1. zinc blende silicon carbide, Fe-for-C substitution (Fe_C), defect charge +2, spin moment 2 μB, off-center Fe in a vacancy-interstitial-like configuration: r2SCAN meta-GGA displacement of Fe from the lattice site 1.02 Å
2. amorphous indium gallium zinc oxide with an atomic ratio of In:Ga:Zn = 1:2:1, O atom (bonded to 3 Ga; to 1 In and 3 Ga without the defect; 3.79 Å from the defect) at interstitial H (charge +1; as a hydroxyl; nearest metals Ga at 2.5 Å, Ga at 2.5 Å, In at 2.6 Å, Ga at 2.9 Å and Ga at 3.3 Å): r2SCAN meta-GGA (remark: such values missed their lab check; a learned potential made the glass) quadrupole coupling C_Q of ¹⁷O 4.34 MHz, field-gradient asymmetry η 0.40
3. Lu2Ni12As7 (space group P-6), r2SCAN structure: LAK + Boltzmann transport with a constant mean free path (remark: the same calculation in r2SCAN missed its lab check; so anisotropic that a polycrystal's value can lie far from the mean) ordinary weak-field Hall coefficient at 295 K (negative if electron-like) (field along a) 5.11 ×10⁻¹⁰ m³/C, ordinary weak-field Hall coefficient at 295 K (negative if electron-like) (field along c) 17.8 ×10⁻¹⁰ m³/C, ordinary weak-field Hall coefficient at 295 K (negative if electron-like) (averaged over directions) 9.34 ×10⁻¹⁰ m³/C
4. diamond cubic Si (space group Fd-3m), Co on Si's site, charge -2, spin 3/2, about Td symmetry, nucleus: Si with 4 Si at 2.35 to 2.36 Å, 3.84 Å from the atom with the most spin, mean of 12 alike: HSE06 hybrid DFT (remark: sensitive to the k-mesh) net spin on the atom (in its Voronoi cell) 0.018 electrons, net s spin on the atom (in its PAW sphere) 0.002 electrons, net p spin on the atom (in its PAW sphere) 0.003 electrons, net d spin on the atom (in its PAW sphere) 0.002 electrons
5. clean (111) surface of copper, reaction HfCp(NMe2)3 → Hf(C5H5)(NMe2)2* + NMe2* (HfCp(NMe2)3 = (cyclopentadienyl)tris(dimethylamido)hafnium) at a full inhibitor layer of 3-hexyne (bound by hexyne → C6H9* + ½ H2; 2.7 per nm²), less one molecule per cell,, 1.48 nm² surface unit cell, gas-phase pressure of 10 Pa: transition-state theory on optB88-vdW//r2SCAN+rVV10 (remark: not checked against measurements; an unconfirmed saddle; the inhibitors move aside, over an unknown barrier; with estimated vibrations) log10 of the rate constant of the reaction from the adsorbed state in s⁻¹ (250 °C) -10.7
6. amorphous indium gallium zinc oxide with an atomic ratio of In:Ga:Zn = 2:1:2, O atom (bonded to 3 In and 1 Zn at 1.96 to 2.19 Å), defect-free quenched configuration #2: r2SCAN with semicore states (remark: such values missed their lab check; a learned potential made the glass) quadrupole coupling C_Q of ¹⁷O 2.57 MHz
7. clean (0001) surface of ruthenium, tetrakis(dimethylamido)hafnium adsorbed on a full inhibitor layer of N,N-dimethylaniline (bound by PhNMe2 → C8H10N* + ½ H2; 1.9 per nm²), less one molecule per cell,, 1.57 nm² supercell: transition-state theory on rev-vdW-DF2//r2SCAN+rVV10 (remark: not checked against measurements; with estimated vibrations) Arrhenius activation energy of molecular desorption (250 °C) 1.94 eV, log10 of the rate constant of molecular desorption in s⁻¹ (150 °C) 0.5, log10 of the rate constant of molecular desorption in s⁻¹ (250 °C) 4.9, log10 of the rate constant of molecular desorption in s⁻¹ (350 °C) 7.9
8. gas-phase ion-pair formation e⁻ + BMe2(OiPr) → BMe2⁺ + OiPr⁻ + e⁻: CCSD(T)//ωB97X-D3(BJ) (remark: not checked against measurements) thermochemical threshold energy at 0 K 10.22 eV